{"compound": "OH-terminated α-cristobalite SiO2(101) bearing 4.9 single Si–OH groups per square nanometer", "system": "C atom (in CH4InO; bonded to 3 H and In) of the adsorbed product of the step O-InMe2* + H2O → O-InMe(OH)* + CH4 (earlier: InMe3 binds at O-H and loses Me as CH4), surface coverage 0.61 nm⁻²", "method": "r2SCAN on r2SCAN+rVV10 geometries", "remark": "the product may have lower forms", "initial-state Bader charge of C (no core hole) [e]": -0.33, "Bader charge on C in the core-hole state, including the charge of the hole [e]": -1.18, "gain in QTAIM electron population of the adsorbate due to the core hole (exaggerates the charge transfer)": 0.15}